Computed values

compound & space group & system & theory & remark & result \\
\hline
InTi$_2$C MAX phase(11-20) slab & - & 4.7-Å-thick slab & PBEsol & - & mean distance to the nearest neighbour 2.247 Å; distance between the film's outermost nuclei 3.179 Å; shortest distance between two atoms 1.999 Å \\
In$_4$Au(001) slab & Ccce, no. 68 & 12.8-Å-thick slab & PBEsol & - & density of states within about 0.2 eV of the Fermi level 0.456 states/eV per atom \\
Co$_3$RuSi$_4$ & R3, no. 146 & Al at the Si position (AlSi) (next to 6 Co, 1 Ru and 6 Si), with 25% aluminum & PBEsol & - & density of states within about 0.4 eV of the Fermi level 0.639 states/eV per atom; spin polarisation near the Fermi level -17.42 %; net spin moment of the cell 1.288 μB; largest spin moment on one atom 0.395 μB \\
FeMn$_2$Si & Fm-3m, no. 225 & - & TPSS & not the ground state & density of states within about 0.4 eV of the Fermi level 0.865 states/eV per atom; spin polarisation near the Fermi level 23.68 %; largest spin moment on one atom 2.040 μB \\